Computed values

1. WN2 (tungsten dinitride) [P6_422], (11-20)-oriented surface, 12.6 Å slab: MACE-MPA-0 (machine-learned potential) surface energy 2.12 J/m2